First-principles data

## HfZrO4 [Pc], F on O's site next to interstitial H, on the O site with 1 Hf + 2 Zr neighbours at a mean 2.11 Å, net spin 0 μB at charge 0 and 1 μB at charge -1
DD-r2SCAN results
remark: one charge is never the lowest (negative U); such values missed their lab check
energy released on relaxing charge state 0 from the equilibrium geometry of charge state -1 to its own: 0.93 eV
Huang–Rhys factor S for relaxation in charge state 0 from the geometry of charge state -1: 27
effective phonon energy at charge 0, 0/-1 configuration coordinate: 27 meV
effective phonon energy at charge -1, 0/-1 configuration coordinate: 27 meV

## zinc-blende GaP [#216], As<sub>Ga</sub>, N↑ − N↓ equivalent to 0 μB at q = 0 and 1 μB at q = -1
DFT-r2SCAN results
remark: such values missed their lab check
energy released on relaxing charge state 0 from the equilibrium geometry of charge state -1 to its own: 0.60 eV
Huang–Rhys factor S for relaxation in charge state 0 from the geometry of charge state -1: 35
effective phonon energy at charge 0, 0/-1 configuration coordinate: 17 meV
effective phonon energy at charge -1, 0/-1 configuration coordinate: 9 meV

## β-Ga<sub>2</sub>O<sub>3</sub>, H<sub>i</sub>-Ti<sub>Ga</sub>, Ga site surrounded by 6 O atoms averaging 2.00 Å away, m<sub>tot</sub>(q = +2) = 0 μB, m<sub>tot</sub>(q = +1) = 1 μB, q = +1 not in its ground-state configuration
DD-r2SCAN results
remark: the pair isn't bound at some charges; such values missed their lab check
energy released on relaxing charge state +2 from the equilibrium geometry of charge state +1 to its own: 1.13 eV
Huang–Rhys factor S for relaxation in charge state +2 from the geometry of charge state +1: 19
effective phonon energy at charge +2, +2/+1 configuration coordinate: 56 meV
energy released on relaxing charge state +1 from the equilibrium geometry of charge state +2 to its own: 1.16 eV
Huang–Rhys factor S for relaxation in charge state +1 from the geometry of charge state +2: 20
effective phonon energy at charge +1, +2/+1 configuration coordinate: 53 meV

## rock-salt MgO, Ti<sub>Mg</sub>, N↑ − N↓ equivalent to 0 μB at q = +2 and 1 μB at q = +1
HISS results
remark: such values missed their lab check
energy released on relaxing charge state +2 from the equilibrium geometry of charge state +1 to its own: 1.38 eV
Huang–Rhys factor S for relaxation in charge state +2 from the geometry of charge state +1: 17
effective phonon energy at charge +2, +2/+1 configuration coordinate: 79 meV
energy released on relaxing charge state +1 from the equilibrium geometry of charge state +2 to its own: 1.42 eV
Huang–Rhys factor S for relaxation in charge state +1 from the geometry of charge state +2: 18
effective phonon energy at charge +1, +2/+1 configuration coordinate: 77 meV